formula; space group; theory; result
Al3O6V; R-3; r²SCAN+U; bulk modulus 248 GPa
La2YTaO7; Cmcm; GGA-PBEsol; volume 14.1 Å³ per atom